{"formula": "substitutional N on an O site near the amorphous HfO₂/amorphous InGaZn₄O₇ interface", "case": "a-HfO₂ side, 0.7 Å from interface 2, site with 3 Hf nearest neighbors", "xc": "HISS", "remark": "one site in one model; a metastable level in HSE06; includes a wider rearrangement of the stack; not converged with the cell's size; the same calculation in HSE06 missed its lab check", "(+2/+1) charge transition level above the VBM of amorphous InGaZn₄O₇ [eV]": 2.82}
{"formula": "substitutional carbon (C_O) with additional hydrogen near the a-Al₂O₃/a-InGaZn₄O₇ heterointerface", "case": "0.3 Å into the a-Al₂O₃ from interface 1", "xc": "HSE06", "remark": "one site in one model; the passivant doesn't stay bonded at the defect; a nearby site is lower; a lower state of another sort isn't counted; includes a wider rearrangement of the stack; an unsure charge correction; this method missed its lab check", "(+7/+3) charge transition level above the VBM of amorphous InGaZn₄O₇ [eV]": 1.94}